crystal & system & method & remark & ΔE of reaction with adsorbates at infinite separation [eV] \\
\hline
the reaction CH3CH2I* → CH3CHI* + H* on Rh(111) precovered with 9.9 CO per nm² & 1.01 nm² cell & r2SCAN+rVV10//rev-vdW-DF2 & not checked against measurements; the layer rearranges into a higher form than its reference, and a lower one may exist; an adsorbed state may be short-lived; the slab's lower magnetic state isn't used & 0.66 \\
CH$_{3}$OH* → CH$_{3}$* + OH* on Ir(111) precovered with 9.7 O atoms/nm² & slab cell with a surface area of 1.03 nm² & optB88-vdW//rev-vdW-DF2 & not checked against measurements; the layer rearranges into a higher form than its reference, and a lower one may exist; the search may have missed a lower arrangement of the layer & 0.74 \\
the reaction Cu(CH3C(CH2)CH3)* → Cu* + CH3C(CH2)CH3* on Al/Cu-terminated η2-CuAl(001) (axes b < c < a) & - & rev-vdW-DF2 & this method puts whole depositions too far uphill & -0.08 \\
elementary step AlHBr$_{2}$* → AlHBr* + Br* on D0₂₃-type ZrAl$_{3}$(110) with Al termination & - & RPBE//rev-vdW-DF2 & this method puts whole depositions too far uphill & 0.04 \\
bond-breaking step CH$_{3}$CH$_{2}$I* → CH$_{3}$CHI* + H* on bromine-precovered molybdenum (110), 5.3 Br nm⁻² & slab cell with a surface area of 1.12 nm² & RPBE//rev-vdW-DF2 & not checked against measurements; an adsorbed state may be short-lived & 1.85 \\
the reaction Al(CH3CH(CH2)CH3)(Me-amd)* → Al(Me-amd)* + CH3CH(CH2)CH3* on Al-terminated Ni2Al3(10-11) & Me-amd: N,N'-dimethylacetamidinate & rev-vdW-DF2 & this method puts whole depositions too far uphill & 0.22 \\
the reaction Ni(tmeda)Cl* + AlH3Cl* → NiH(tmeda)Cl* + AlH2Cl* on Al-terminated NiAl(100) & tmeda: tetramethylethylenediamine & RPBE//rev-vdW-DF2 & this method puts whole depositions too far uphill & -0.08 \\